Bi7Cl32Li7PbZn in P-4, #81 by r2SCAN+rVV10 => net magnetic moment μ 0.00 μB per atom